Computed values

We ran DFT-r2SCAN on intermetallic Mn6RhPt (P4/mmm) and found that its calculated band gap is 0.00 eV.
When 119Sn Mössbauer spectroscopy of barium magnesium tin antimonide (Ba2Mg4Sn3Sb) (P-4m2) is calculated with DFT-r2SCAN, the mean isomer shift against CaSnO3 or SnO2 is 1.97 mm/s.